- MoNbTi [P3m1, #156], (112̄0) slab, film thickness 6.7 Å: DFT-HSE06 work function 4.60 eV
- AlSr, (101̄0)-oriented slab, around 12 angstroms thick, outermost aluminum swapped out for indium: HISS+SOC work function 2.92 eV
- NiRh₄ [Immm, #71], (001) slab, film thickness 19.7 Å: DFT-r2SCAN work function 4.72 eV
- Pd8Au2Te [C2/m], (100) surface, 20.6 Å film: HSE12s work function 5.11 eV
- Ga₂MoTi₃ [Cmmm, #65], (100) slab, film thickness 4.3 Å: DFT-PBEsol work function 3.92 eV
- USb [Pm3̄m, #221], (110) slab, film thickness 7.8 Å: MGGAC work function 3.92 eV
- Ni₇Pt₃ [Pmm2, #25], (110) slab, film thickness 6.3 Å: DFT-HSE06 (remark: doubtful: the cells may be in different spin or electronic states, so their differences needn't come from the stated change) work function 4.57 eV
- Pt3GeBi5 [P31m], (10-10) surface, 11.4 Å film: DFT-PBEsol work function 4.26 eV
- Co₂Fe₅Mn [Cmm2, #35], (010) slab, film thickness 9.9 Å: DFT-PBEsol (remark: doubtful) work function 4.97 eV
- Z-phase CrTaN, (100) slab, film thickness 6.0 Å: DFT-r2SCAN work function 4.20 eV
- CuAuLa₂ [Pmn2₁, #31], (100) slab, film thickness 9.3 Å: DFT (LDA) work function 3.37 eV
- Al₆CuNi₂Rh₃ [C2/m, #12], (001) slab, film thickness 18.7 Å: DFT-r2SCAN work function 4.85 eV
- InYSe₃ [R3m, #160], atomically thin sheet, 3-layer: HISS (remark: doubtful) work function 4.33 eV
- Al₄YMg [P3̄m1, #164], (101̄0) slab, film thickness 4.8 Å: GAM work function 3.52 eV
- Bi₂Ti, (101)-oriented slab, around 9 angstroms thick, outermost bismuth swapped out for antimony: DFT-HSE06 work function 4.07 eV
- TaMgGe [P4/nmm, #129], (100) slab, film thickness 11.9 Å: vdW-DF3-opt2 work function 4.38 eV
- TaP [I4₁md, #109], (100) slab, film thickness 5.0 Å: DFT-PBEsol work function 4.75 eV
- Ni₂PdPt, (112̄0)-oriented slab, roughly 8 angstroms thick: BEEF-vdW work function 5.03 eV
- In₃ZrHf₂ [Cmmm, #65], (010) slab, film thickness 6.6 Å: SOGGA work function 3.93 eV
- In₂PdSc [C2/m, #12], (110) slab, film thickness 4.5 Å: DFT-PBEsol work function 4.03 eV
- Al₂Hf₆N [Fm3̄m, #225], (111) slab, film thickness 15.0 Å: DFT-HSE06 work function 4.24 eV
- InSbSe₂ [R3̄m, #166], (112̄0) slab, film thickness 14.6 Å: HSEsol work function 4.18 eV
- GaAg₂Sr₂ [C2/c, #15], (100) slab, film thickness 10.0 Å: DFT-r2SCAN work function 2.43 eV
- Al₄PtRu₃ [R3̄m, #166], (112̄0) slab, film thickness 10.5 Å: rVV10 work function 4.92 eV
- Pd₂SrSb [Pnma, #62], (001) slab, film thickness 9.5 Å: r2SCAN+SOC work function 3.54 eV
- Sr₄Te₃ [R3̄m, #166], (112̄0) slab, film thickness 11.5 Å: DFT-r2SCAN work function 2.44 eV
- RhMn₄Ta₅ [P4/mmm, #123], (101) slab, film thickness 11.8 Å: DFT-PBEsol work function 4.31 eV
- Ca4ZnAl [P4/mmm], (110) surface, 7.8 Å film: DFT-r2SCAN work function 3.05 eV
- Ta4Pt5Zn [P4/mmm], (101) surface, 5.6 Å film: DFT-HSE06 (remark: doubtful) work function 4.50 eV
- Mo₂WTa₃ [Cmmm, #65], (100) slab, film thickness 11.5 Å: r2SCAN+SOC work function 4.80 eV
- tetragonal U₃Si, (101) slab, film thickness 9.7 Å: HSE03 work function 3.55 eV
- InNb₈ [I4/mmm, #139], (110) slab, film thickness 20.8 Å: DFT-r2SCAN work function 4.54 eV